{"formula": "Zr₂CN", "sg": "P3m1, #156", "case": "with the lattice vectors of Ti₂CN", "xc": "DFT-r2SCAN", "intrinsic resistivity at 300 K [uOhm cm]": 8.5}
{"formula": "Zr6C5", "sg": "C2/m", "xc": "DFT-PBEsol", "intrinsic resistivity at 300 K [uOhm cm]": 19.4}